Computed values

RuO4 adsorbed on a full inhibitor layer of butanoic acid (bound by nPrCOOH → C4H7O2* + ½ H2; 6.3 per nm²), less one molecule per cell, on bare Ru(0001) (1.57 nm² cell) was studied in optB88-vdW//r²SCAN+rVV10 (remark: not checked against measurements; it binds more strongly between the inhibitors; the adsorbed precursor is ionized, so this holds only at about one per cell), where its adsorption energy for molecular (undissociated) adsorption, negative if favourable equals -0.98 eV.